- the gas-phase addition MoO2(acac)2 + SiH2Cl2 → MoO(SiH2ClO)(acac)2Cl, acac: acetylacetonate: ωB97X-V internuclear distance R(Si-Cl) of the ruptured bond in the reaction product 3.62 Å, Mayer bond order of the broken Si-Cl bond in the product 0.00, new Mo–Cl bond length in the product 2.35 Å, Mo-Cl Mayer BO (bond formed, product) 1.04, new Si–O bond length in the product 1.65 Å, Si-O Mayer BO (bond formed, product) 1.04
- the transition state of the gas-phase addition MoO2Cl2 + SiCl(CH3)3 → MoO(Si(CH3)3(O))Cl3, singlet path: ωB97X-D3(BJ) r_Si–Cl (breaking bond) 2.47 Å, Mayer bond order of the breaking Si–Cl bond 0.48, forming Mo–Cl bond length 2.49 Å, Mayer bond order between the bond-forming Mo and Cl atoms 0.65, forming Si–O bond length 1.99 Å, Mayer bond order between the bond-forming Si and O atoms 0.48
- transition state for the gas-phase ligand-exchange reaction SnCl4 + SiH(CH3)3 → SnHCl3 + SiCl(CH3)3, reaction path with 2S+1 = 1: ωB97X-D3(BJ) forming Si–Cl bond length 2.57 Å, Mayer bond order between the bond-forming Si and Cl atoms 0.46
- ligand-exchange pathway from SiH3N(CH3)2 + SnCl4 to SiH2ClN(CH3)2 + SnHCl3 in the gas phase: ωB97X-D3(BJ) newly formed Si–Cl bond distance in product 1 2.07 Å, Mayer's bond order for the new silicon-chlorine bond in the first-listed product 1.11, partial atomic charge (Hirshfeld) on Si in product 1 0.36 e, distance between the newly bonded Sn and H atoms in the second product 1.69 Å, MBO of the newly formed Sn–H bond in product 2 0.91, Hirshfeld (stockholder) charge on the second product's Sn atom 0.55 e
- the reactant complex of the gas-phase ligand exchange SnCl2 + Si(CH3)3(N(CH3)2) → Sn(N(CH3)2)Cl + SiCl(CH3)3, singlet: ωB97X-D3(BJ) separation of the silicon and chlorine atoms between which the reaction forms a bond 3.89 Å, Mayer bond order of the new Si–Cl bond made by the reaction 0.02